Computed values

compound	symmetry	functional	mass-specific isochoric heat capacity at 298 K [J/(g K)]
BaHgO2	R-3m	r2SCAN	0.235
rhombohedral Ba$_{3}$LaInSe$_{6}$	R-3c	r²SCAN+rVV10	0.235
orthorhombic K$_{2}$AlF$_{5}$·H$_{2}$O	Cmcm	r2SCAN	0.927
orthorhombic KGeON	Pca2$_{1}$	r2SCAN	0.538
orthorhombic SrBr$_{2}$·H$_{2}$O	Pnma	r2SCAN	0.425
orthorhombic K$_{2}$CuP	Cmcm	r²SCAN+rVV10	0.548
monoclinic LaBiSe$_{3}$	P2$_{1}$/m	r²SCAN+rVV10	0.208
BaGdFe2O5	Pmma	r²SCAN+U	0.384
monoclinic Ca$_{5}$Mn$_{4}$O$_{9}$	Cm	r²SCAN+U	0.673
monoclinic K$_{2}$Ca$_{3}$Si$_{3}$O$_{10}$	C2/c	r2SCAN	0.735
Ba2SrTe3	P-3m1	r²SCAN+rVV10	0.198
monoclinic Y$_{2}$GeO$_{5}$	C2/c	r2SCAN	0.462
monoclinic CoCr$_{2}$Se$_{3}$S	Cm	r2SCAN	0.374
gamma-LiFeO$_{2}$	-	r²SCAN+U	0.808
orthorhombic Ca$_{2}$MgBi$_{2}$	Cmc2$_{1}$	r²SCAN+rVV10	0.229
rhombohedral PbFe$_{3}$(PO$_{4}$)(SO$_{4}$)(OH)$_{6}$	R3m	r²SCAN+U	0.574
rhombohedral TlHoTe$_{2}$	R-3m	r²SCAN+rVV10	0.157
monoclinic Ag$_{2}$Nb$_{4}$O$_{11}$	Cc	r2SCAN	0.433
CaSn2F6	C2/c	r2SCAN	0.512
Ba6TeSe5	C2/m	r²SCAN+rVV10	0.218
rhombohedral TbH$_{2}$Br	R-3m	r²SCAN+rVV10	0.247
MgTa2O6	Pmn21	r2SCAN	0.350
orthorhombic Er$_{3}$CrS$_{6}$	Pnnm	r2SCAN	0.304
triclinic BaCa$_{2}$AgF$_{8}$	P-1	r2SCAN	0.562